First-principles data

## cubic ScAl (Pm-3m), S_i defect, most stable site, S next to 2 Al and 4 Sc, S taken from S2 gas
RPBE on rescaled r2SCAN geometries results
remark: not checked against measurements
dissolution energy neglecting zero-point vibrations: -0.69 eV
solution energy including r2SCAN zero-point energy: -0.64 eV

## tetragonal molybdenum disilicide (I4/mmm), P bound to the Mo vacancy, P next to 7 Si and 1 Mo, including the vacancy's formation, P taken from PH3 with release of H2, removed Mo referred to the pure element
r2SCAN+rVV10 on rescaled r2SCAN geometries results
remark: not checked against measurements; vacancy energies converge slowly with the cell's size in this crystal
dissolution energy neglecting zero-point vibrations: 5.75 eV
solution energy including r2SCAN zero-point energy: 5.57 eV

## hexagonal vanadium disilicide (P6_222), P_i defect, most stable site, P next to 4 Si and 4 V, P taken from PH3 with release of H2
PBEsol on rescaled r2SCAN geometries results
remark: not checked against measurements
dissolution energy neglecting zero-point vibrations: 3.81 eV
solution energy including r2SCAN zero-point energy: 3.65 eV

## hexagonal vanadium nitride (P-6m2), F bound to the N vacancy, F next to 6 V and 8 N, including the vacancy's formation, F taken from F2 gas, removed N referred to the pure element
r²SCAN results
remark: not checked against measurements
dissolution energy neglecting zero-point vibrations: 0.15 eV
E_sol (with ZPE): 0.19 eV

## orthorhombic molybdenum mononitride (Pnma), P bound to the N vacancy, P next to 6 Mo and 6 N, including the vacancy's formation, P taken from P2 gas, removed N referred to the pure element
r²SCAN results
remark: not checked against measurements; the defect's cell may have distorted, which slightly raises its energy
dissolution energy neglecting zero-point vibrations: 1.34 eV
E_sol (with ZPE): 1.40 eV

## hexagonal tantalum disilicide (P6_222), N bound to the Ta vacancy, N next to 4 Si, including the vacancy's formation, N taken from N2 gas, removed Ta referred to the pure element
r2SCAN+rVV10 on rescaled r2SCAN geometries results
remark: not checked against measurements
dissolution energy neglecting zero-point vibrations: 4.11 eV
solution energy including r2SCAN zero-point energy: 4.13 eV

## cubic trimolybdenum silicide (Pm-3n), W_Mo defect, rich limits set by the pure elements or spontaneous vacancies, ignoring other compounds
RPBE on r2SCAN geometries results
remark: not checked against measurements
solution energy of W under Mo-rich conditions, relative to bulk W: 0.34 eV
solution energy of W under Si-rich conditions, relative to bulk W: -0.06 eV

## excess Ru atom in non-crystalline Y2Si2O7, charge +3, Fermi level at mid-gap, mean over cells' lowest sites
DD-PBE0 on r2SCAN geometries results
remark: not checked against measurements; a learned potential made the glass
E_sol (ref. free Ru atom): -2.75 eV

## orthorhombic dimolybdenum carbide (Pbcn), Pd_C defect
RPBE on r2SCAN geometries results
remark: not checked against measurements
solution energy of Pd relative to bulk Pd and diamond: 5.43 eV

## cubic rhodium aluminide (Pm-3m), Ni_Rh defect
optB86b-vdW on r2SCAN geometries results
remark: not checked against measurements
Ni impurity formation energy, referenced to bulk Ni and bulk Rh: 1.15 eV

## an extra Ni atom in hydrogenated amorphous carbon (a-C:H) with 36% H, charge 0, mean over cells' lowest sites
DD-PBE0 on r2SCAN geometries results
remark: not checked against measurements; the glass is a bond-switching model
E_sol (ref. free Ni atom): -2.43 eV

## excess Sn atom in non-crystalline Ta2O5, charge +2, Fermi level at mid-gap, mean over cells' lowest sites
r2SCAN+rVV10 on r2SCAN geometries results
remark: not checked against measurements; a learned potential made the glass; the glass settled further in some cells
E_sol (ref. bulk Sn): -1.53 eV
E_sol (ref. free Sn atom): -4.92 eV

## cubic ruthenium aluminide (Pm-3m), Nb_Ru defect, rich limits set by the pure elements or spontaneous vacancies, ignoring other compounds
RPBE on r2SCAN geometries results
remark: not checked against measurements
solution energy of Nb under Ru-rich conditions, relative to bulk Nb: 0.62 eV
solution energy of Nb under Al-rich conditions, relative to bulk Nb: -0.65 eV

## excess Ti atom in non-crystalline AlN, charge +3, Fermi level at mid-gap, mean over cells' lowest sites
DD-PBE0 on r2SCAN geometries results
remark: not checked against measurements; a learned potential made the glass; charge or spin leaves the guest in some cells
E_sol (ref. free Ti atom): -3.97 eV

## cubic ruthenium monosilicide (Pm-3m), Re_Si defect, rich limits set by the pure elements or spontaneous vacancies, ignoring other compounds
RPBE on r2SCAN geometries results
remark: not checked against measurements; may not be converged with the cell's size
solution energy of Re under Ru-rich conditions, relative to bulk Re: 2.94 eV
solution energy of Re under Si-rich conditions, relative to bulk Re: 3.41 eV

## tetragonal dimolybdenum nitride (I4_1/amd), Pd_N defect
r²SCAN results
remark: not checked against measurements; the host's order may not be its lowest; the perfect host can distort, which makes this less sure; the ideal crystal is unstable in this method
heat of solution of palladium (references: bulk Pd, N2): 5.94 eV

## trigonal ditantalum nitride (P-31m), Os_i defect
RPBE on r2SCAN geometries results
remark: not checked against measurements
dissolution energy of Os, referenced to bulk Os: 6.04 eV

## interstitial Y in organosilicate glass (SiCOH) with CH2 making up a quarter of the inter-silicon bridges, charge +2, Fermi level at mid-gap, mean over cells' lowest sites
PBEsol on r2SCAN geometries results
remark: not checked against measurements; the glass is a bond-switching model
E_sol (ref. bulk Y): 1.38 eV
E_sol (ref. free Y atom): -3.23 eV

## tetragonal Ti2CN (I4_1/amd), O bound to the N vacancy, O next to 6 Ti, including the vacancy's formation, O taken from H2O with release of H2, removed N referred to the pure element
PBEsol on rescaled r2SCAN geometries results
remark: not checked against measurements
dissolution energy neglecting zero-point vibrations: 0.81 eV
solution energy including r2SCAN zero-point energy: 0.58 eV

## NbC (Fm-3m), interstitial Pd
RPBE on r2SCAN geometries results
remark: not checked against measurements; the ideal crystal is unstable in this method; it pushes an atom of C off its site
dissolution energy of Pd, referenced to bulk Pd: 6.78 eV

## hexagonal Ti2AlN (P6_3/mmc), Li_Al defect
PBEsol on r2SCAN geometries results
remark: not checked against measurements
Li impurity formation energy, referenced to bulk Li and bulk Al: 1.55 eV

## cubic tantalum carbide (Fm-3m), Bi_C defect, rich limits set by the pure elements or spontaneous vacancies, ignoring other compounds
r²SCAN results
remark: not checked against measurements; may not be converged with the cell's size
solution energy of Bi under Ta-rich conditions, relative to bulk Bi: 10.00 eV
solution energy of Bi under C-rich conditions, relative to bulk Bi: 10.63 eV

## tetragonal niobium trialuminide (I4/mmm), K_Nb defect, rich limits set by the pure elements or spontaneous vacancies, ignoring other compounds
PBEsol on r2SCAN geometries results
remark: not checked against measurements
solution energy of K under Nb-rich conditions, relative to bulk K: 5.15 eV
solution energy of K under Al-rich conditions, relative to bulk K: 3.46 eV

## tetragonal copper dialuminide (I4/mcm), K_Cu defect, rich limits set by the pure elements or spontaneous vacancies, ignoring other compounds
optB86b-vdW on r2SCAN geometries results
remark: not checked against measurements
solution energy of K under Cu-rich conditions, relative to bulk K: 4.81 eV
solution energy of K under Al-rich conditions, relative to bulk K: 4.32 eV

## excess Zn atom in non-crystalline Nb2O5, charge +2, Fermi level at mid-gap, mean over cells' lowest sites
DD-PBE0 on r2SCAN geometries results
remark: not checked against measurements; a learned potential made the glass
E_sol (ref. free Zn atom): -3.95 eV

## beryllium interstitial in methylated silica glass (SiCOH) with two methyls per three silicon atoms, charge +1, Fermi level at mid-gap, mean over cells' lowest sites
PBEsol on r2SCAN geometries results
remark: not checked against measurements; the glass is a bond-switching model
E_sol (ref. bulk Be): 2.04 eV
E_sol (ref. free Be atom): -1.94 eV

## cubic trinickel silicide (Pm-3m), La_Si defect
r²SCAN results
remark: not checked against measurements
La impurity formation energy, referenced to bulk La and bulk Si: 3.46 eV

## trigonal Ni2Al3 (P-3m1), I_i defect, most stable site, I taken from HI with release of H2
PBEsol on rescaled r2SCAN geometries results
remark: not checked against measurements; the lowest interstitial has a host atom off its site, which may take a high barrier to reach; in the undisturbed crystal it would dissolve less, bind to vacancies much more strongly and perhaps move faster
dissolution energy neglecting zero-point vibrations: 3.82 eV
solution energy including r2SCAN zero-point energy: 3.84 eV

## hexagonal titanium diboride (P6/mmm), Sn_Ti defect, rich limits set by the pure elements or spontaneous vacancies, ignoring other compounds
r²SCAN results
remark: not checked against measurements; may not be converged with the cell's size
solution energy of Sn under Ti-rich conditions, relative to bulk Sn: 7.83 eV
solution energy of Sn under B-rich conditions, relative to bulk Sn: 4.47 eV

## trigonal divanadium nitride (P-31m), Pd_N defect, the lowest of the inequivalent sites
PBEsol on r2SCAN geometries results
remark: not checked against measurements
heat of solution of palladium (references: bulk Pd, N2): 7.20 eV

## Zr (P63/mmc), F trapped at a vacancy, F next to 5 Zr, including the vacancy's formation, F taken from F2 gas
RPBE on rescaled r2SCAN geometries results
remark: not checked against measurements
dissolution energy neglecting zero-point vibrations: -1.86 eV
solution energy including r2SCAN zero-point energy: -1.83 eV

## hexagonal hafnium (P6_3/mmc), Os_Hf defect
optB86b-vdW on r2SCAN geometries results
remark: not checked against measurements
dissolution energy of Os, referenced to bulk Os: 0.25 eV